Calculated properties

[HSE06] gadolinium oxide Gd₂O₃ (Ia3̄): heat of formation = -3.56 eV/atom [experiment: formation enthalpy = -434 kcal/mol]
[HSE06] B19 PtTi (110) surface, 5.9 Å thin film: N(E) within ~0.2 eV of EF = 0.545 states/eV per atom
[MACE-MPA-0 (machine-learned potential)] tantalum tungsten molybdenum nitride TaW₃Mo₂N₆ (P3m1), neutral N-site vacancy (site 6 of 6), 48-atom supercell, referenced to the pure elements: E_form = 1.21 eV
[PBEsol] ordered Sr₀.₅Ca₀.₅Al₂O₄ (Imm2), neutral O-site vacancy (site 3 of 3), 42-atom supercell, referenced to the pure elements: E_form = 6.09 eV
[MACE-MPA-0 (machine-learned potential)] Ti₆MoCo₅ intermetallic (Immm): polycrystalline shear modulus in the Voigt-Reuss-Hill approximation = 58.12 GPa, isotropic Young's modulus in the Voigt–Reuss–Hill (VRH) scheme = 157.0 GPa, Voigt-Reuss-Hill Poisson ratio ν_VRH = 0.350, polycrystalline longitudinal sound velocity = 6.055 km/s, polycrystalline transverse sound velocity = 2.905 km/s, elastic-constant Debye temperature TD = 407.2 K
[optB88-vdW] zirconium titanium germanide ZrTiGe (I4/mmm), (001) face, 22.3 Å thin film: N(E) within ~0.2 eV of EF = 1.081 states/eV per atom
[HSE06+D3(BJ)] Mo2VSe5Te (Cm), sheet, 2 layers: maximum site-projected spin moment = 1.244 Bohr magnetons
[r²SCAN+rVV10] MnGaAlO4 (Cmcm), neutral Al vacancy, 28-atom cell (remark: not the ground state): computed widest band gap in the vicinity of the Fermi level = 0.737 eV, computed electronic gap between occupied and empty levels = 0.000 eV
[HSE06] hafnium cobalt silicide HfCoSi₃ (Cmmm), (100) face, 7.6 Å thin film (remark: doubtful: it includes the strain energy of another functional's geometry): surface formation energy = 2.06 J m-2
[HSE06] Ga₂NP (P4̄m2), neutral P-site vacancy, 32-atom host supercell: computed widest band gap in the vicinity of the Fermi level = 0.226 eV, computed electronic gap between occupied and empty levels = 0.000 eV
[r²SCAN+SOC] Y₅Ge₃O (P6₃/mcm), substitutional Lu impurity at the Y site (8-fold site), 1 of 20 replaced (remark: doubtful: it includes the strain energy of another functional's geometry): ΔE_sub = 0.04 eV
[LDA] ordered Ge₀.₅SiSn₀.₅C (P6₃mc), neutral Sn on the Si site (3-fold site), 36-atom host supercell: N(E) within ~0.4 eV of EF = 0.133 states/eV per atom
[HSE06] scandium germanide Sc₃Ge₄ (Cmcm), neutral Ge-site vacancy (next to 3 Ge and 6 Sc), 42-atom host supercell: N(E) within ~0.4 eV of EF = 0.321 states/eV per atom
[PBEsol] Y₂FeGa₆ intermetallic, (111) thin film, ~15 Å thick, indexed on the ordered crystal's axes, outermost Ga replaced by In: net spin moment = 0.23 μ_B/atom
[r²SCAN] K₂GeCl₆ (I4/m), neutral interstitial H atom, 36-atom host supercell: maximum host-atom displacement Δr_max = 0.641 Å
[PBEsol] La3NiCu3 (C2/m), (001) surface, 14.5 Å film: surface formation energy = 1.06 J m-2